First-principles data

When the etch step (*GeH)(*Si)2SiH + HF(g) → (*Si)2SiHF + *GeH2 (HF breaking the Si-Ge dimer bond) on H-terminated Si0.5Ge0.5(100)-(2×1) with one H per dimer atom (reactant geometry at Si: r(Si–H) = 1.49, r(Si–Si) = 2.35 and 2.36, r(Si–Ge) = 2.46 Å, scissile bond 2.46 Å, A_cell = 1.22 nm²) is calculated with rev-vdW-DF2//r²SCAN+rVV10 (remark: not checked against measurements; one random arrangement of the alloy), the E_ads = E(surface + reactant) − E(surface) − E(reactant) is -0.16 eV and the product energy minus the sum of the isolated reactant energies is -1.07 eV.

When the etch step (*Si)(*SiH)SiF2 + H2O(g) → (*Si)SiF2(OH) + *SiH2 (H2O breaking the Si-Si chain bond; once the site has reacted with 1 HF) on Si(110) covered by 1 ML H (one per top Si atom) (1.25 nm² surface cell) is calculated with ωB97M-V//r²SCAN+rVV10 with a CCSD(T) cluster correction (remark: not checked against measurements), the E_ads of the reactant prior to reaction (more negative = stronger binding) is -0.20 eV and the reaction energy with the separated reactants as the zero of energy is -0.12 eV.